Simulation summary

With HSEsol, we obtain for HfNi2Si2 in I4/mmm (at 15 gigapascals) a computed electronic band gap of 0.00 eV.
Calculations on ordered TiSi0.5Ge0.5O4 in I-4m2 (in the Hf2SiGeO8 lattice) with HISS yield a computed electronic band gap of 4.57 eV.
With r2SCAN+D3(BJ)-ATM, we obtain for K2TeO4 in I-42m a computed electronic band gap of 3.73 eV.
Calculations on NaAgYInI6 in R3 (+2% biaxial strain in (0001), no Poisson relaxation) with MN15 yield a computed electronic band gap of 4.72 eV.
Calculations on C5N4 in R3c (at 1.5 gigapascals) with LC-ωPBE yield a computed electronic band gap of 13.29 eV.
Calculations on ordered Mg0.4Cd0.6Se in R-3m (strained +3.6% in shear between [1-100] and [11-20]) with r2SCAN yield a computed electronic band gap of 0.70 eV.
Calculations on WTlOI4 in C2/m with HSE06 yield a computed electronic band gap of 0.00 eV.
With r2SCAN+SOC, we obtain for LaAg4In in Cmmm a computed electronic band gap of 0.00 eV.
With DD-r2SCANH+SOC, we obtain for Ca3Ga3Ge2SbO14 in P321 (in the Sr3Ga3Ge2SbO14 lattice) a computed electronic band gap of 6.34 eV.
With HSE12s, we obtain for Sc3Pd in Immm a computed electronic band gap of 0.00 eV.
Calculations on Li2HfN2 in P-3m1 with GW (G0W0 from PBE) yield a computed electronic band gap of 2.79 eV.
Calculations on In3Al2P2Bi3 in R3m with HISS yield a computed electronic band gap of 0.00 eV.